DFT results

ordered Mg0.25Cd0.5Zn0.25Se in I-4 by r²SCAN+rVV10 -> relative area of the {001} form in the equilibrium morphology 0.0 %
Li2CdSnSe4 in I-42m by r²SCAN+rVV10 (remark: with most of the surface rearranged) -> relative area of the {001} form in the equilibrium morphology 21.4 %
K2Nb2O7Sr in I4/mmm by r²SCAN+rVV10 -> relative area of the {001} form in the equilibrium morphology 58.6 %
CdCu2GeTe4 in I-4, face: (0 0 1) by r²SCAN+rVV10 -> relative area of the {001} form in the equilibrium morphology 0.0 %
GdNi2P2 in I4/mmm by r2SCAN -> relative area of the {001} form in the equilibrium morphology 0.0 %
ordered Cd0.5Zn0.5S in P-4m2 by r²SCAN+rVV10 -> relative area of the {001} form in the equilibrium morphology 0.7 %
chalcopyrite LiInTe2 in I-42d by r²SCAN+rVV10 -> relative area of the {001} form in the equilibrium morphology 0.0 %
chalcopyrite magnesium germanium phosphide by r²SCAN+rVV10 -> relative area of the {001} form in the equilibrium morphology 0.0 %
CaCu4Al8 in I4/mmm by r²SCAN+rVV10 -> relative area of the {001} form in the equilibrium morphology 1.1 %
AsNdORu in P4/nmm by r2SCAN -> relative area of the {001} form in the equilibrium morphology 5.4 %
Al2Ir2La in P4/nmm, face: (0 0 1) by r2SCAN -> relative area of the {001} form in the equilibrium morphology 3.7 %
ordered Mg0.4Cd0.6Se in I-4m2 by r²SCAN+rVV10 -> relative area of the {001} form in the equilibrium morphology 4.1 %
Ga2BiSb in I-42d by r²SCAN+rVV10 -> relative area of the {001} form in the equilibrium morphology 0.0 %
BiY5Zn2 in I4/mcm by r²SCAN+rVV10 -> relative area of the {001} form in the equilibrium morphology 11.3 %
chalcopyrite silver gallium telluride by r²SCAN+rVV10 -> relative area of the {001} form in the equilibrium morphology 0.0 %
ordered Mg0.25Cd0.75Se in I-42m, face: (0 0 1) by r²SCAN+rVV10 -> relative area of the {001} form in the equilibrium morphology 3 %
Sn3Ge in P-4m2 by r2SCAN -> relative area of the {001} form in the equilibrium morphology 4 %
PrScSi in I4/mmm by r²SCAN+rVV10 -> relative area of the {001} form in the equilibrium morphology 31.2 %
Eu4OSb2 in I4/mmm by r2SCAN -> relative area of the {001} form in the equilibrium morphology 36.3 %
AgCd2GaTe4 in I-42m by r²SCAN+rVV10 -> relative area of the {001} form in the equilibrium morphology 3.8 %
CuMg2GaTe4 in I-42m by r²SCAN+rVV10 -> relative area of the {001} form in the equilibrium morphology 1.4 %
ordered Mg0.5Cd0.5Te in P-4m2 by r²SCAN+rVV10 -> relative area of the {001} form in the equilibrium morphology 5 %
Ba2CuO2Cl2 in I4/mmm by r²SCAN+rVV10 -> relative area of the {001} form in the equilibrium morphology 53 %
stannite Cu2HgSe4Sn in I-42m, face: (0 0 1) by r2SCAN -> relative area of the {001} form in the equilibrium morphology 25.9 %